ordered Mg0.5Zn0.5O (Cm, no. 8), Cm-ordered, unlike-pair fraction 44% / LAK (remark: doubtful: it includes the strain energy of another functional's geometry) / energy relative to the Cm order with 56% unlike pairs 1.279 meV/atom